Computed values

[CCSD(T)//ωB97X-D3(BJ)] gas-phase negative ion formation via e⁻ + MoS₃ → MoS₂⁻ + S (remark: not checked against measurements; a large triples correction): thermochemical threshold at 0 K = 1.77 eV
[B2GP-PLYP-D3(BJ)//ωB97X-D3(BJ)] gas-phase DEA channel Ga(O₂CH)₃ + e⁻ → Ga(O₂CH)₂ + O₂CH⁻ (remark: not checked against measurements): thermochemical threshold at 0 K = 1.17 eV
[PBE0-D3(BJ)//ωB97X-D3(BJ)] gas-phase dissociative ionization e⁻ + BMe(AsH3) → B(AsH3) + CH3⁺ + 2 e⁻ (remark: not checked against measurements; a ground state's spin is unsure): thermochemical threshold at 0 K = 13.61 eV
[PBE0-D3(BJ)//ωB97X-D3(BJ)] gas-phase dissociative ionization e⁻ + dmamp → (CH3)2NCH2C(O)CH3 + CH3⁺ + 2 e⁻, parent molecule: 1-dimethylamino-2-methyl-2-propoxyl radical (remark: not checked against measurements): thermochemical threshold at 0 K = 10.33 eV
[PBE0-D3(BJ)//ωB97X-D3(BJ)] gas-phase ion-pair formation e⁻ + SbCl2(OMe) → SbCl2⁻ + OCH3⁺ (rearranged) + e⁻ (remark: not checked against measurements; a ground state's spin is unsure): thermochemical threshold at 0 K = 8.50 eV
[B2GP-PLYP-D3(BJ)//ωB97X-D3(BJ)] S⁺ + Ca + 2e⁻ channel in the electron ionization of gas-phase CaS (remark: not checked against measurements): thermochemical threshold at 0 K = 13.46 eV
[CCSD(T)//ωB97X-D3(BJ)] Os(OH)(g) + e⁻ → Os(g) + OH⁻(g) (remark: not checked against measurements; includes a large, rough spin-orbit shift): thermochemical threshold at 0 K = 1.74 eV
[PBE0-D3(BJ)//ωB97X-D3(BJ)] the gas-phase ion-pair formation e⁻ + ZnEt(NHMe) → Zn(NHMe)⁻ + C2H5⁺ + e⁻ (remark: not checked against measurements): thermochemical threshold at 0 K = 9.82 eV
[B2GP-PLYP-D3(BJ)//ωB97X-D3(BJ)] gas-phase dissociative ionization e⁻ + GeMe3(SiH3) → GeMe2(SiH3) + CH3⁺ + 2 e⁻ (remark: not checked against measurements): thermochemical threshold at 0 K = 13.02 eV
[ωB97M-V//ωB97X-D3(BJ)] formation of the MoO(NH₂)₂⁺/O⁻ ion pair in electron collisions with free MoO₂(NH₂)₂ molecules (remark: not checked against measurements): thermochemical threshold at 0 K = 12.11 eV
[B2GP-PLYP-D3(BJ)//ωB97X-D3(BJ)] gas-phase DEA channel SiCl₂(OSiH₃) + e⁻ → SiCl₂ + SiH₃O⁻ (remark: not checked against measurements): thermochemical threshold at 0 K = 0.71 eV
[CCSD(T)//ωB97X-D3(BJ)] reaction MoH₂F₄(g) + e⁻ → MoHF₄⁺(g, rearranged) + H⁻(g) + e⁻ (remark: not checked against measurements; lacks the spin-orbit correction): thermochemical threshold at 0 K = 10.23 eV
[CCSD(T)//ωB97X-D3(BJ)] gas-phase dissociative electron attachment e⁻ + ZnMe(NSi2H6) → Zn(NSi2H6)⁻ + CH3 (remark: not checked against measurements): thermochemical threshold at 0 K = 1.23 eV
[r2SCAN-D4//ωB97X-D3(BJ)] the gas-phase dissociative ionization e⁻ + SiF(NH2) → SiF + NH2⁺ + 2 e⁻ (remark: not checked against measurements): thermochemical threshold at 0 K = 15.55 eV
[r2SCAN-D4//ωB97X-D3(BJ)] process HfFCl₂(g) + e⁻ → HfCl₂(g) + F⁺(g) + 2e⁻ (remark: not checked against measurements): thermochemical threshold at 0 K = 24.54 eV
[B2GP-PLYP-D3(BJ)//ωB97X-D3(BJ)] gas-phase ion-pair formation e⁻ + Ir(Me-amd)(cod) → Ir(Me-amd)⁻ (rearranged) + cod⁺ + e⁻, Me-amd: N,N'-dimethylacetamidinato, cod: 1,5-cyclooctadiene (remark: not checked against measurements; includes a large, rough spin-orbit shift; spin-contaminated): thermochemical threshold at 0 K = 13.20 eV
[ωB97M-V//ωB97X-D3(BJ)] formation of the HfF₃(CO)⁺/F⁻ ion pair in electron collisions with free HfF₄(CO) molecules (remark: not checked against measurements): thermochemical threshold at 0 K = 10.47 eV
[CCSD(T)//ωB97X-D3(BJ)] gas-phase dissociative ionization e⁻ + HfCl3(NHMe) → HfCl2(NHMe)⁺ + Cl + 2 e⁻ (remark: not checked against measurements): thermochemical threshold at 0 K = 12.20 eV
[B2GP-PLYP-D3(BJ)//ωB97X-D3(BJ)] CN⁺ formation from gas-phase NCO (e⁻ + NCO → CN⁺ + O + 2e⁻), parent molecule: the neutral radical of the isocyanato ligand (remark: not checked against measurements): thermochemical threshold at 0 K = 19.91 eV
[ωB97M-V//ωB97X-D3(BJ)] the gas-phase dissociative ionization e⁻ + ZnMe2(NH3) → ZnMe(NH3) + CH3⁺ + 2 e⁻ (remark: not checked against measurements): thermochemical threshold at 0 K = 12.95 eV
[PBE0-D3(BJ)//ωB97X-D3(BJ)] gas-phase dissociative ionization e⁻ + Ge(OH)(acac) → Ge(OH)⁺ + acac + 2 e⁻, acac: acetylacetonato (remark: not checked against measurements): thermochemical threshold at 0 K = 10.91 eV
[r2SCAN-D4//ωB97X-D3(BJ)] the gas-phase dissociative electron attachment e⁻ + Mg(NH2) → Mg + NH2⁻ (remark: not checked against measurements): thermochemical threshold at 0 K = 1.52 eV
[CCSD(T)//ωB97X-D3(BJ)] gas-phase negative ion formation via e⁻ + SnH₂(C₂H₄) → SnH(C₂H₄)⁻ + H (remark: not checked against measurements): thermochemical threshold at 0 K = 1.21 eV
[r2SCAN-D4//ωB97X-D3(BJ)] gas-phase dissociative electron attachment e⁻ + Y(MeCp) → Y + MeCp⁻ (remark: not checked against measurements; a ground state's spin is unsure; an atom's spin-orbit lowering may be too small): thermochemical threshold at 0 K = 2.10 eV